DFT results

Within DD-PBE0 on HSE06 geometries, a sulfur–titanium defect pair (S_O–Ti_Hf) in monoclinic HfO2 (charge +1, spin 1/2, on the O site with 3 Hf at a mean 2.08 Å, about C1 symmetry, nucleus: O with 3 Hf at 2.07 to 2.13 Å, 3.05 Å from the atom with the most spin) (remark: this charge is never the stable one) is found to have an isotropic ¹⁷O hyperfine constant A_iso of -6.19 MHz, an anisotropic ¹⁷O hyperfine coupling constant b (A∥ = a + 2b) of -3.95 MHz, a ¹⁷O nuclear quadrupole coupling e²Qq/h of 1.85 MHz and a Voronoi atomic spin population ρ of 0.027 electrons. A ruthenium atom occupying an aluminum lattice site in α-Al2O3 (charge +1, spin 1, about C1 symmetry, nucleus: O with 3 Al at 1.89 to 2.06 Å and 1 Ru at 1.98 Å, 1.98 Å from the atom with the most spin) was studied in HSE06, where its isotropic ¹⁷O hyperfine constant A_iso equals -2.69 MHz, its anisotropic ¹⁷O hyperfine coupling constant b (A∥ = a + 2b) equals -3.72 MHz, its ¹⁷O nuclear quadrupole coupling e²Qq/h equals -3.17 MHz, its EFG asymmetry (V_xx − V_yy)/V_zz equals 0.84, its Voronoi atomic spin population ρ equals 0.055 electrons and its spin-up minus spin-down s occupation in the atom's PAW sphere equals 0.001 electrons.